* native copper oxide, modeled as Cu2O(100) with 5.6 bridging OH groups per nm², versus amorphous HfO2 with 6.7 OH groups per nm², initial uptake of tetrakis(dimethylamido)hafnium after the inhibitor bis(dimethylamino)dimethylsilane (100 Pa; a layer with a one-molecule gap in each cell wherever it stays), p_precursor = 10 Pa: transition-state theory on r2SCAN+rVV10 (no better than guessing on published processes) (remark: this method missed its lab check on sticking probabilities; first steps on ideal surfaces, not a film's selectivity; one patch of a glass that a learned potential made; this approach missed its lab check on selectivity; uptake on HfO2 may be too high; uptake on oxidised Cu may be too high) log₁₀ of the uptake selectivity ratio, oxidized Cu over HfO2, at 150 °C 0.0, log₁₀ of the uptake selectivity ratio, oxidized Cu over HfO2, at 250 °C 0.0, log₁₀ of the uptake selectivity ratio, oxidized Cu over HfO2, at 350 °C 0.0